r2SCAN+rVV10 predicts that titanium telluride (Ti3Te7) (space group C2/m) has a D_calc of 6.16 g/cm^3, an energy relative to the most stable decomposition products of 18 meV atom⁻¹, a cohesive energy per atom of 3.96 eV per atom and a DOS at EF of 0.38 per eV per atom.
r²SCAN predicts that Ba3SrZn2Ir2O12 (space group Pn-3m) has a D_calc of 7.68 g/cm^3, an energy relative to the most stable decomposition products of 5 meV atom⁻¹ and a cohesive energy per atom of 4.96 eV per atom.
r²SCAN predicts that lanthanum vanadium nitride (La2V3N) (space group P4/nmm) (NSP calculation) has a D_calc of 5.77 g/cm^3, a cohesive energy per atom of 4.79 eV per atom and a DOS at EF of 1.343 per eV per atom.
r2SCAN+U predicts that yttrium nickel oxide (Y2Ni2O5) (space group P21/m) has a D_calc of 5.60 g/cm^3 and an energy relative to the most stable decomposition products of 72 meV atom⁻¹.
r2SCAN+rVV10 gives Sc2SiSe5 (space group C2/m) a D_calc of 4.36 g/cm^3, an energy relative to the most stable decomposition products of 28 meV atom⁻¹ and a cohesive energy per atom of 4.74 eV per atom.
r²SCAN gives yttrium titanium oxide (Y2TiO5) (space group C2/m) (NSP calculation) a D_calc of 4.87 g/cm^3 and a cohesive energy per atom of 7.12 eV per atom.
r2SCAN+rVV10 gives manganese scandium aluminum selenide (MnScAlSe4) (space group P3m1) a D_calc of 4.34 g/cm^3, an energy relative to the most stable decomposition products of 73 meV atom⁻¹, a cohesive energy per atom of 4.44 eV per atom and a DOS at EF of 0.15 per eV per atom.
r2SCAN+rVV10 gives GeSbSe (space group P-3m1) a D_calc of 5.46 g/cm^3, an energy relative to the most stable decomposition products of 63 meV atom⁻¹, a cohesive energy per atom of 3.28 eV per atom and a DOS at EF of 0.03 per eV per atom.
r2SCAN+rVV10 predicts that CaSn(CO3)2 (space group P21/c) has a D_calc of 3.78 g/cm^3, an energy relative to the most stable decomposition products of 92 meV atom⁻¹ and a cohesive energy per atom of 5.76 eV per atom.
r²SCAN predicts that copper zinc oxide (Cu3Zn2O5) (space group P222) has a D_calc of 5.94 g/cm^3, an energy relative to the most stable decomposition products of 46 meV atom⁻¹ and a cohesive energy per atom of 3.95 eV per atom.
r2SCAN+rVV10 gives La2MgSnTe6 (space group P21/c) a D_calc of 6.33 g/cm^3, an energy relative to the most stable decomposition products of 30 meV atom⁻¹, a cohesive energy per atom of 4.09 eV per atom and a DOS at EF of 0.15 per eV per atom.
r2SCAN+U gives manganese iron oxide (Mn3Fe8O16) (space group Ama2) a D_calc of 4.87 g/cm^3 and an energy relative to the most stable decomposition products of 44 meV atom⁻¹.